gas-phase dissociation SnCl2(SMe2) → SnCl(SMe2) + Cl / ωB97M-V//ωB97X-D3(BJ) (remark: not checked against measurements) / BDE(0 K) 4.06 eV
gas-phase dissociation Ni(CO)3(PMe3) → Ni(CO)3 + PMe3 / ωB97M-V//ωB97X-D3(BJ) (remark: not checked against measurements) / BDE(0 K) 1.30 eV